First-principles data

* m-hafnia, complex formed by a strontium substitutional on hafnium and a nitrogen substitutional on oxygen (Sr_{Hf}–N_{O}), charge +2, spin 1/2, on the O site with 3 Hf at a mean 2.08 Å, about C1 symmetry, nucleus: Hf with 7 O at 2.03 to 2.36 Å, 3.24 Å from the atom with the most spin: PBEsol on HSE06 geometries (remark: the isotropic part lacks core polarization) ¹⁷⁷Hf isotropic hyperfine parameter a_iso 21.1 MHz, dipolar ¹⁷⁷Hf hyperfine coupling constant T (A∥ = a_iso + 2T) 2.19 MHz